Task: estimate the r²SCAN+rVV10//rev-vdW-DF2 result for the reaction MoH2(EtCp)2* + O* → MoH2(cyclo[C(CHCH3)CHCHCHCH])(EtCp)* + OH* on Mo(110) (remark: the same calculation in rev-vdW-DF2 missed its lab check).
Answer: activation energy Ea (reference: reactants adsorbed separately) 1.40 eV

Task: estimate the r²SCAN+rVV10//rev-vdW-DF2 result for the step in which adsorbed CH2C(CH)CH2 and adsorbed O react to give adsorbed CH2C(C)CH2 and adsorbed OH on Ru(0001) (remark: the same calculation in rev-vdW-DF2 missed its lab check).
Answer: activation energy Ea (reference: reactants adsorbed separately) 1.59 eV